Simulation summary

Within revPBE, a (110)-oriented tetragonal Co1 Cu2 surface (space group I4/mmm) (6.9 Å thick film) is found to have a work function of 4.25 eV.